First-principles data

Cu (Fm-3m), Ni-S complex formed by replacing two Cu atoms with one Ni and one S, supercell with 108 lattice sites / DFT-r2SCAN (remark: not checked against measurements; only an order of magnitude, with no vibrational entropy) / log10 of the equilibrium association constant K = [XY]/([X][Y]) in dilute solution at 100 °C (pair and free-solute concentrations per host atom) 2.8 / log10 of the equilibrium association constant K = [XY]/([X][Y]) in dilute solution at 400 °C (pair and free-solute concentrations per host atom) 2.1
Ru (P63/mmc), pair of substitutional manganese (replacing ruthenium) and interstitial carbon atoms, supercell with 96 lattice sites / DFT-r2SCAN (remark: not checked against measurements; the functionals find different magnetic states; only an order of magnitude, with no vibrational entropy) / log10 of the equilibrium association constant K = [XY]/([X][Y]) in dilute solution at 100 °C (pair and free-solute concentrations per host atom) 5.0 / log10 of the equilibrium association constant K = [XY]/([X][Y]) in dilute solution at 400 °C (pair and free-solute concentrations per host atom) 3.1